First-principles data

bare tungsten(110), reaction MoCp2H2 → C10H11Mo* + H* (by C-H scission; MoCp2H2 = bis(cyclopentadienyl)dihydridomolybdenum) at a full inhibitor layer of aniline (bound by aniline → C6H6N* + ½ H2; 2.7 per nm²), lateral cell area: 1.48 nm²
functional: r2SCAN+rVV10
remark: not checked against measurements; an unconfirmed saddle; the inhibitors move aside, over an unknown barrier
TS energy relative to separated reactants: 0.45 eV
activation energy E<sub>a</sub> referenced to the adsorbed state: 1.36 eV